Calculated properties

Within r2SCAN, Ta2Ag (Fmmm) is found to have a ρ_calc of 14.69 g/cm³, a ⟨dNN⟩ of 2.806 angstrom, a unit cell dimension a of 3.529 angstrom, a b lattice parameter of 4.362 angstrom, a lattice constant c of 13.80 angstrom and a mean Ta-site bond distance (CN = 14) of 3.032 angstrom.
intermetallic AuPd4NiSn2 (Amm2, orthorhombic) was studied in PBEsol, where its ρ_calc equals 12.21 g/cm³, its ⟨dNN⟩ equals 2.743 angstrom, its unit cell dimension a equals 4.575 angstrom, its b lattice parameter equals 5.664 angstrom, its lattice constant c equals 9.640 angstrom and its mean Pd-site bond distance (CN = 12) equals 2.807 angstrom.